DFT results

With r2SCAN + T-matrix and Boltzmann transport, we obtain for Li on the Si site (LiSi) in 3C-carborundum (space group F$\bar{4}$3m, cubic) (neutral, 3 unpaired electrons) (remark: this method missed its lab check; leaves out scattering by the defect's spin or reorientation; may not be converged in the phonon mesh; the change in the bonds probably reaches beyond the atoms calculated) a defect concentration for a 10% reduction in lattice thermal conductivity at 300 K of 4.8e+18 cm⁻³ and a defect concentration for a 50% reduction in lattice thermal conductivity at 300 K of 8.1e+19 cm⁻³. With HSE06 (partly with r2SCAN force constants) + T-matrix and Boltzmann transport, we obtain for Be at a substitutional site (BeSi) in diamond cubic elemental silicon (space group Fd$\bar{3}$m, cubic) (charge -2, no free-carrier scattering) (remark: the same calculation in r2SCAN missed its lab check on dopants that give free carriers) a defect concentration for a 10% reduction in lattice thermal conductivity at 300 K of 4.4e+19 cm⁻³ and a defect concentration for a 50% reduction in lattice thermal conductivity at 300 K of 6.3e+20 cm⁻³. Calculations on B at a substitutional site (BC) in carbon (space group Fd$\bar{3}$m, cubic) (neutral, 1 unpaired electron) with PBEsol (partly with r2SCAN force constants) + T-matrix and Boltzmann transport (remark: the same calculation in r2SCAN missed its lab check; leaves out scattering by the defect's spin or reorientation; the change in the bonds probably reaches beyond the atoms calculated; rough, as its electronic state depends on the k-points; the force constants are rough; sensitive to a small gap between the defect's levels) yield a defect concentration for a 10% reduction in lattice thermal conductivity at 300 K of 8.2e+18 cm⁻³ and a defect concentration for a 50% reduction in lattice thermal conductivity at 300 K of 1.3e+20 cm⁻³. Calculations on Na on Zn's site in ZnInGaO4 (space group R3m) (ordered model, charge -1, no free-carrier scattering, averaged over directions) with r2SCAN + T-matrix and Boltzmann transport (remark: this method missed its lab check on dopants that give free carriers; the defect's scattering is probably a little low; the change in the bonds probably reaches beyond the atoms calculated; the real, disordered material conducts heat much less well) yield a defect concentration for a 10% reduction in lattice thermal conductivity at 300 K of 1.4e+20 cm⁻³.